Simulation summary

* Mo<sub>2</sub>Pd<sub>3</sub>Au<sub>3</sub> (Pmmn, #59): DFT-r2SCAN (remark: doubtful) V/N 16.1 Å³ per atom
* Ni<sub>4</sub>Co<sub>2</sub>AuIn<sub>3</sub> (Pm, #6), biaxially strained by -0.75% in the (001) plane: DFT-HSE06 (remark: doubtful) V/N 16.1 Å³ per atom
* XeC<sub>2</sub>O<sub>4</sub>F<sub>2</sub> (C2/m, #12), pressure: 1 GPa: r2SCAN+D3(BJ) V/N 15.8 Å³ per atom
* Ta<sub>2</sub>Cr<sub>2</sub>AlC<sub>3</sub> (P6<sub>3</sub>/mmc, #194), biaxially strained by +1% in the (0001) plane: DFT-PBEsol V/N 11.4 Å³ per atom